DFT results

| Compound | Case | Functional | Remark | Result |
|---|---|---|---|---|
| interstitial O atom beneath the Rh(100) surface | O areal density 1.7 nm⁻², energetically preferred site in the top 2.15 Å of the solid | rev-vdW-DF2 | - | wavenumber ν̃ of the lowest of three localised oxygen vibrations in a static lattice 411 cm⁻¹; frequency ν of the second stiffest of the three localized O modes with the host held fixed 451 cm⁻¹; largest of the three oxygen vibration frequencies in the rigid-lattice approximation 494 cm⁻¹ |
| excess oxygen atom in a-W39Si23N38 | in one cell, at the most stable site, with nearby atoms Si 1.61, Si 1.62, N 2.50 Å away | r2SCAN meta-GGA | a most stable site has a host atom moved to another place, and a lower one may have been missed; a learned potential made the glass | wavenumber of the lowest of three localised oxygen modes in a rigid host 290 cm⁻¹; median of the three oxygen vibration frequencies in the frozen-host approximation 369 cm⁻¹; highest of the three local vibrational mode (LVM) frequencies of O in the frozen host 1036 cm⁻¹ |
| excess oxygen atom in a-Ru50Ti50 | in one cell, at the highest saddle of the easiest endless path, with nearby atoms Ti 2.01, Ti 2.05, Ru 2.08, Ti 2.13, Ru 2.31 Å away | r2SCAN meta-GGA | a learned potential made the glass; no mode is imaginary here, as the unstable one also moves the host | wavenumber of the lowest of three localised oxygen modes in a rigid host 60 cm⁻¹; median of the three oxygen vibration frequencies in the frozen-host approximation 394 cm⁻¹; highest of the three local vibrational mode (LVM) frequencies of O in the frozen host 434 cm⁻¹ |
| excess oxygen atom in a-NbN | one cell, ground-state site, nearby Nb at 2.16, 2.20, 2.25 and 2.33 Å | r2SCAN meta-GGA | a learned potential made the glass | wavenumber of the lowest of three localised oxygen modes in a rigid host 289 cm⁻¹; median of the three oxygen vibration frequencies in the frozen-host approximation 384 cm⁻¹; highest of the three local vibrational mode (LVM) frequencies of O in the frozen host 475 cm⁻¹ |